MS2 predicts that Al1 C1 Ga1 O1 [Pmm2] (remark: doubtful: it includes the strain energy of another functional's geometry) has an energy of mixing from Al2CO and Ga2CO in the P-4m2 structure of -8.870 meV/atom.